[HSE06] orthorhombic La2CoO4 in Cmce: calculated band gap = 3.1 eV